DFT results

compound	functional	computed band gap [eV]
lanarkite (Pb₂SO₅)	HSE06@PBE	4.3